DFT results

formula; symmetry; case; theory; mean distance to the nearest neighbour [Å]; mean distance from the Y site to its 12 nearest neighbours [Å]
KYHfTiO6; F-43m, No. 216; on the lattice of KLaHfTiO6; r2SCAN; 2.136; 2.831